Calculated properties

GaB4P4Sb (I-4, tetragonal) by GGA-PBEsol -> Debye temperature from elastic wave velocities 697.1 K